First-principles data

1. CsKMoOF5 (Imm2), under biaxial strain of -2% in the (010) plane: PBEsol average volume per atom 18.9 Å3/atom
2. Cs2NiRhS4 (P2/c): HSE06 average volume per atom 22.2 Å3/atom